First-principles data

SevenNet-0 (machine-learned potential) gives Zn2InAl3O8 (Cm, #8) (-4.5% (010) biaxial strain) a V/N of 10.4 Å^3/atom.
DFT (PBE) predicts that MnCoNi6 (P4/mmm, #123) (+3% [100]/[001] shear strain) has a total magnetic moment per atom of 1.14 μB per atom.
RPBE predicts that Co3PtGeSi3 (R3, #146) (-2.4% (0001) biaxial strain) has a calculated energy gap of 0.00 eV.
DFT (r2SCAN) predicts that Zn2SSe (P3m1, #156) (+3% (0001) biaxial strain) has a V/N of 22.1 Å^3/atom.